Calculated properties

- RbNa2B3O6 (Cc): r2SCAN (remark: without LO-TO splitting) top zone-centre optical mode 1559 1/cm